According to PBEsol ΔSCF on r2SCAN+rVV10 geometries, a Cl atom (in C2H6ClSi; bonded to Si, and to Hf of the surface) of reacted SiMe2Cl2 (split into C2H6ClSi (on Hf and O) and Cl (on Hf)) on OH-terminated m-HfO$_2$($\bar{1}$11) (terminal OH: 2.3 nm⁻², bridging OH: 2.3 nm⁻²) (surface concentration Γ = 0.76 nm⁻²) (remark: its lab check passed, but had no case like this; other products may be lower) has a Cl 2p3/2 core ionization energy (relative to the vacuum level of the surface with no adsorbate, calibrated using one experimental peak) of 204.76 eV. At the ωB97X-D3(BJ) level, the gas-phase protolysis PtF6 + (CH3)2NNH2 → Pt(CH3N(CH3)NH)F5 + HF shows a molar entropy of the transition structure for elementary step 2 of 2 on the singlet PES relative to the separated reactants (298 K, 1 bar) of -136.2 J/(mol K) and a ΔE$_{ZPE}$ (separated reactants → transition state of singlet step 2 of 2) of -3.3 kJ/mol.